- oxygen vacancy with incorporated nitrogen near the interface of amorphous SiO2 on amorphous InGaZnO4, model 2, 0.5 Å into the amorphous InGaZnO4 from interface 2: DFT-HSE06 (remark: one site in one model; the glass itself may hold the carrier; includes a wider rearrangement of the stack; an unsure charge correction; this method missed its lab check) E_t − E_v (+5/+4), a-InGaZnO4 0.47 eV